Computed values

Crystal  Symmetry  Case  Functional  Remark  Result
α-quartz GeO₂  P3₁21, No. 152  boron incorporated on the germanium sublattice (B(Ge)), charge -1, atom: O with 1 B at 1.48 Å and 1 Ge at 1.72 Å, 1.5 Å from the defect  r²SCAN ΔSCF  such values missed their lab check  O 1s core-level binding energy shift from the defect-free crystal -1.45 eV; initial-state O 1s binding-energy shift with respect to the pristine crystal -1.65 eV; core-hole screening component of the oxygen 1s XPS chemical shift vs. the defect-free crystal 0.20 eV
amorphous Al₂O₃ film on amorphous InGa₃Zn₂O₈  -  O atom (bonded to 3 Al at 1.77 to 2.01 Å; 4.1 Å from the defect's centre; 4.1 Å into the amorphous Al2O3 from the interface) at an O vacancy (charge +2; 5.2 Å into the amorphous Al2O3 from the interface) in a stack  PBEsol ΔSCF on HSE06 geometries  atoms' shifts narrowly missed their lab check; one small model of the interface  O 1s binding energy shift with respect to the same atom without the defect 1.83 eV; initial-state term of ΔE_B(O 1s) relative to the same atom in the defect-free model 1.77 eV; final-state (screening) contribution to the O 1s binding energy shift relative to the same atom in the defect-free structure 0.06 eV
melt-quenched amorphous InGaZnO₄ (quench rate 270 K/ps)  -  O atom (neighbours Ga at 1.91 Å (which has 4 O), Zn at 1.94 Å (3 O), Zn at 2.02 Å (3 O), Zn at 2.21 Å (6 O); 3.03 Å from the defect) at an O vacancy (charge 0; the missing O was bonded to 1 In, 1 Ga and 2 Zn; nearest metals Ga at 1.5 Å, In at 1.9 Å, Zn at 2.2 Å, Zn at 2.5 Å and In at 3.5 Å)  r²SCAN ΔSCF  not checked against measurements; a learned potential made the glass  O 1s chemical shift in binding energy, referenced to the average of all O sites in the defect-free film 0.53 eV
amorphous HfO₂ film on amorphous In₂O₃  -  O atom (bonded to 1 H at 0.98 Å and 2 In at 2.05 to 2.15 Å; bonded to the added H; 2.9 Å into the amorphous In2O3 from the interface) at an O vacancy with added 2 H (charge +4; 0.3 Å into the amorphous In2O3 from the interface) in a stack  PBEsol ΔSCF on HSE06 geometries  atoms' shifts narrowly missed their lab check; one small model of the interface; includes a wider rearrangement of the stack; atoms move off their sites; the passivant doesn't stay bonded at the defect  O 1s CLS vs. mean BE inside defect-free a-In₂O₃ 1.77 eV; initial-state component of the O 1s binding-energy shift, referenced to the average peak position inside the pristine a-In₂O₃ 0.89 eV; core-hole relaxation contribution to the O 1s chemical shift vs. the defect-free a-In₂O₃ interior average 0.88 eV
amorphous In-Ga oxide (In:Ga = 1:1)  -  O atom (of a hydroxyl; neighbours Ga at 1.95 Å (which has 5 O), In at 2.09 Å (6 O), In at 2.49 Å (6 O); H at 0.971 Å; 0.97 Å from the defect) at interstitial H (charge +1; as a hydroxyl; nearest metals Ga at 2.5 Å, Ga at 2.6 Å, In at 2.7 Å, In at 3.0 Å and In at 3.0 Å)  LAK ΔSCF on r²SCAN geometries  a learned potential made the glass; without the cell's charged background, about 0.2 eV higher per unit of positive charge  O 1s chemical shift in binding energy, referenced to the average of all O sites in the defect-free film 1.85 eV
α-cristobalite SiO₂ (101) with silanol number α_OH = 4.9 nm⁻² (single silanols)  -  O atom (in C7H11HfO2; bonded to H and Hf; accepting an H bond from O, donating an H bond to O) of the adsorbed product of the step O-Hf(MeCp)2(OMe)* + H2O → O-Hf(MeCp)(OH)(OMe)* + MeCpH (earlier: Hf(MeCp)2Me(OMe) binds at O-H and loses Me as CH4), at a coverage of 0.61/nm²  PBEsol ΔSCF on r²SCAN+rVV10 geometries  not checked against measurements; the product may have lower forms  ΔBE(O 1s) vs. gas-phase H₂O (reference O bonded to 2 H) -2.59 eV
amorphous SiO2 on amorphous InGaZnO4  -  O atom (bonded to 1 Si at 1.67 Å, 1 Ga at 1.87 Å and 1 In at 2.45 Å; at the interface) in a stack  HSE06 ΔSCF  atoms' shifts narrowly missed their lab check; one small model of the interface  O 1s binding energy shift relative to the average inside the amorphous InGaZnO₄ 1.46 eV
O-enriched TiN(001)/monoclinic ZrO₂(010)/TiN(001) heterostructure (O excess of 5.5 nm⁻²)  -  O atom (bonded to 1 Ti at 2.01 Å and 3 Zr at 2.30 to 2.48 Å; 4.0 Å from the defect's centre; 2.1 Å into the monoclinic ZrO2(010) from the electrode's outer plane) at an O vacancy (2.0 Å into the monoclinic ZrO2(010) from the electrode's outer plane) in a stack  LAK ΔSCF on r²SCAN geometries  atoms' shifts narrowly missed their lab check; one small model of the interface; includes a wider rearrangement of the stack; atoms move off their sites; the defect has rebonded away from its first site  O 1s binding energy shift with respect to the same atom without the defect -0.14 eV
non-crystalline In-Zn oxide of metal composition In:Zn = 2:1  -  O atom (neighbours Zn at 2.01 Å (which has 4 O), In at 2.11 Å (5 O), In at 2.20 Å (5 O), In at 2.32 Å (4 O); 3.29 Å from the defect) at an O vacancy (charge 0; the missing O was bonded to 3 In; nearest metals In at 1.4 Å, In at 2.1 Å, In at 2.4 Å, In at 3.3 Å and In at 3.3 Å)  LAK ΔSCF on r²SCAN geometries  not checked against measurements; a learned potential made the glass  O 1s chemical shift in binding energy, referenced to the average of all O sites in the defect-free film 0.42 eV
SiO₂/Si(111) interface  -  O atom (bonded to 2 Si at 1.60 to 1.66 Å with an angle of 150°; 3.7 Å from the defect's centre; 0.9 Å into the amorphous SiO2 from the interface) at a Si dangling bond (backed by three Si, a centre of the Pb family) (charge -1; 0.3 Å into the Si from the interface) in a stack  r²SCAN ΔSCF on HSE06 geometries  atoms' shifts narrowly missed their lab check; one small model of the interface  O 1s CLS vs. mean BE inside defect-free a-SiO₂ -1.33 eV
alpha-Al₂O₃  -  hafnium incorporated on the aluminum sublattice (Hf(Al)), charge +1, atom: O with 3 Al at 1.85 to 2.02 Å and 1 Hf at 1.97 Å, 2.0 Å from the defect  PBEsol ΔSCF on r²SCAN geometries  such values missed their lab check  O 1s core-level binding energy shift from the defect-free crystal 0.66 eV
amorphous In-Ga-Zn oxide (In:Ga:Zn = 1:1:2)  -  O atom (neighbours Ga at 1.91 Å (which has 3 O), Zn at 2.11 Å (4 O), In at 2.12 Å (5 O), In at 2.31 Å (6 O); 2.36 Å from the defect) at an O vacancy (charge 0; the missing O was bonded to 1 In, 1 Ga and 1 Zn; nearest metals Ga at 1.4 Å, In at 1.8 Å, Zn at 2.4 Å, Zn at 3.2 Å and Zn at 3.3 Å)  HSE06 ΔSCF on r²SCAN geometries  not checked against measurements; a learned potential made the glass  O 1s chemical shift in binding energy, referenced to the average of all O sites in the defect-free film -0.64 eV